* gaseous CH3N(CH3)Si(N(CH3)2)(PH2)N(CH3)CH3: ωB97X-D3(BJ) μ 1.76 D
* gaseous RhH(EtCp)(GeH3)(CO): ωB97X-D3(BJ) μ 3.22 D
* gaseous Sb(NCO)3, name: tris(isocyanato)antimony: ωB97M-V without VV10//ωB97X-D3(BJ) dipole moment μ 3.94 D
* gaseous Cd2I4, the dimer of CdI2, from the P3m1 polymorph, 13 formula units per primitive cell: rev-vdW-DF2 μ 0.00 D
* gaseous ScH(iPr)2, name: hydridodiisopropylscandium: ωB97M-V without VV10//ωB97X-D3(BJ) dipole moment μ 1.85 D